formula	functional	lattice constant a [Å]	density [g/cm³]	mean distance to the nearest neighbour [Å]	expt.
magnetite (ferroferric oxide)	GGA-PBEsol	8.275	5.427	1.907	a = 8.394 Å (magnetite, natural mineral from schist), density 5.24 g/cm³ (spinel, X-ray density)